Simulation summary

clausthalite (PbSe), (001)-oriented surface, 18.5 Å thick film by revPBE -> E$_{vac}$ − E$_{CBM}$ 3.4 eV; vs observed: PbSe (Fm-3m): electron affinity 4.2 eV
(010) Ge$_2$STe surface (Cm), 8.0 Å thick film by HSE06@PBE -> E$_{vac}$ − E$_{CBM}$ 3.8 eV
(110) Ta$_2$O$_5$ surface (Cmmm), 7.4 Å thick film by HSE06@PBE -> E$_{vac}$ − E$_{CBM}$ 3.3 eV; vs observed: Ta2O5 (phase not stated): electron affinity 3.3 eV
(11-20) ferroelectric LiTaO$_3$ surface (R3c), 10.2 Å thick film by LDA -> E$_{vac}$ − E$_{CBM}$ 3.8 eV